DFT results

1. Zr<sub>2</sub>Pt<sub>2</sub>Cu<sub>2</sub>InAl (P-4m2): r²SCAN resistivity times mean free path along worst axis 24.7 ×10⁻¹⁶ Ω m²
2. SrMgRhZn (R3m): r²SCAN reflectance (450 nm) 59 %, reflectance (550 nm) 57 %, reflectance (633 nm) 57 %, reflectance (650 nm) 57 %
3. Co<sub>2</sub>TaTe<sub>2</sub> (Pnma): r²SCAN+rVV10 sizes of spin moments (with spin-orbit coupling, Co) 1.15 μB
4. Cu2TiF8 (C2/m): r²SCAN+U+rVV10 electrons per atom (filled shells, Cu 3d) 9.1, band centre from the valence band top (filled shells, Cu 3d) -2.29 eV, electrons per atom (filled shells, Ti 3d) 1.7, band centre from the valence band top (filled shells, Ti 3d) -3.94 eV, electrons per atom (filled shells, F 2p) 5.6, band centre from the valence band top (filled shells, F 2p) -2.66 eV
5. Ti<sub>5</sub>FeSn<sub>3</sub> (Pbcm): r²SCAN states at the Fermi level per eV per atom of its element (Ti 3d) 0.93, states at the Fermi level per eV per atom of its element (Fe 3d) 0.43, states at the Fermi level per eV per atom of its element (Sn 5s) 0.005, states at the Fermi level per eV per atom of its element (Sn 5p) 0.089
6. Ti2Mn2CoIrGe2 (P-4m2): r²SCAN calculated band gap with spin-orbit coupling 0.00 eV
7. ZnBe<sub>3</sub>O<sub>4</sub> (I-42m): r²SCAN mean Bader charge (Zn) 1.27 e, mean Bader charge (Be) 1.76 e, mean Bader charge (O) -1.64 e
8. Zr2Co2Ag (P4/mbm): r²SCAN mean Bader charge (Zr) 1.47 e, mean Bader charge (Co) -1.07 e, mean Bader charge (Ag) -0.80 e